DFT results

Calculations on H in an interstitial position adjacent to C on the Si site in low quartz (SiO2) (net magnetization 0 μB (q = +1), 1 μB (q = 0), metastable geometry for q = 0) with HSE06 (remark: one charge is never the lowest (negative U); one vibration describes it poorly; such values missed their lab check) yield a S (q = +1, from the q = 0 geometry) of 39, an effective phonon energy ħΩ in charge state +1, along the +1/0 configuration coordinate of 67 meV, a S (q = 0, from the q = +1 geometry) of 27, an effective phonon energy ħΩ in charge state 0, along the +1/0 configuration coordinate of 70 meV and a FWHM at 0 K of the luminescence from hole capture by a centre of charge 0 of 0.81 eV.

Calculations on Ta on Al's site in alpha-Al2O3 (R-3c) (net spin 3 μB at charge -1 and 2 μB at charge -2) with HSE06 (remark: one vibration describes it poorly; such values missed their lab check) yield a S (q = -1, from the q = -2 geometry) of 49, an effective phonon energy ħΩ in charge state -1, along the -1/-2 configuration coordinate of 45 meV, an effective phonon energy ħΩ in charge state -2, along the -1/-2 configuration coordinate of 49 meV and a FWHM at 0 K of the luminescence from hole capture by a centre of charge -2 of 0.59 eV.